DFT results

crystal & system & functional & remark & ²⁹Si isotropic hyperfine coupling constant [MHz] & anisotropic ²⁹Si hyperfine constant b (A∥ = a + 2b) [MHz] \\
\hline
diamond cubic Si & F interstitial next to Au at a substitutional site, charge -1, spin 1/2, about Cs symmetry, nucleus: Si with 3 Si at 2.32 to 2.36 Å and 1 Au at 2.43 Å, with the most spin & hybrid DFT (HSE06) & sensitive to the k-mesh; the isotropic part lacks core polarization & -201 & -33.0 \\